First-principles data

cubic Y2O3 (#206), Pt_{i} defect; r2SCAN meta-GGA; net atomic charge of Pt from Bader analysis, defect charge state +4 1.29 e; net atomic charge of Pt from Bader analysis, defect charge state +3 0.92 e; net atomic charge of Pt from Bader analysis, defect charge state +2 0.61 e; net atomic charge of Pt from Bader analysis, defect charge state 0 -0.25 e; net atomic charge of Pt from Bader analysis, defect charge state -2 -1.28 e; net atomic charge of Pt from Bader analysis, defect charge state -3 -1.66 e
4H-SiC (P63mc), Pt on C's site, on the 2a site with 4 Si neighbours at a mean 1.89 Å; r2SCAN meta-GGA; net atomic charge of Pt from Bader analysis, defect charge state +2 -1.71 e; net atomic charge of Pt from Bader analysis, defect charge state +1 -1.91 e; net atomic charge of Pt from Bader analysis, defect charge state 0 -1.89 e